Computed values

C$_{13}$H$_{10}$N$_4$O$_5$ (C2) by HSE06+D3 => computed smallest direct gap 3.054 eV
GaBiTe$_2$ (R-3m) by GAM => computed smallest direct gap 0.512 eV
Nb$_8$Cu (I4/mmm) by PET-OMat-S (machine-learned potential) => lowest optical phonon at the zone centre (negative if imaginary) 107.7 cm⁻¹
Co$_3$Ga$_2$Al (I4/mmm), I4/mmm order with 67% unlike pairs by r2SCAN meta-GGA => density of states within about 0.4 eV of the Fermi level 0.549 states/eV per atom, energy relative to the P4/mmm order 0.582 meV/atom
Mg$_2$CdHgSeTe$_3$ (Pm) by DFT (PBEsol) => computed band gap 0.99 eV
PtNi$_2$Si (I-4m2) by MACE-MPA-0 (machine-learned potential) => elastic constant C44 68.32 GPa, Poisson's ratio (Hill average) 0.412
C6FI2N3O6 (C2), -1% uniaxial strain along [001] by r2SCAN+D3(BJ) => computed smallest direct gap 2.265 eV
AgCd$_2$AlSe$_4$ (Cm), +3% uniaxial strain along [100] by MN12-SX => computed smallest direct gap 1.137 eV
Sr$_3$PbO$_4$ (Pm-3m), on the lattice of Sr3CaO4 by DFT (PBEsol) => shear modulus (Hill average) 59.69 GPa, Young's modulus (Hill average) 153.6 GPa, elastic constant C11 236.8 GPa, elastic constant C12 61.46 GPa, elastic constant C44 45.95 GPa
RuTi$_2$O$_6$ (P312) by DFT (PBEsol) => net moment 0.21 μB/atom
antifluorite K2O (Fm-3m) by r2SCAN meta-GGA => lattice constant a 6.364 Å, density 2.428 g/cm³, mean distance to the nearest neighbour 2.756 Å; vs expt.: a = 6.44 Å (fluorite, X-ray diffraction), density 2.32 g/cm³ (cubic, 298 K)
LiCe2OsO6 (P21/c) by DFT (PBEsol) => energy of formation -2.58 eV/atom